* AcPm2Tl3Te6 (C2/m): r²SCAN+rVV10 enthalpy of formation -1.27 eV/atom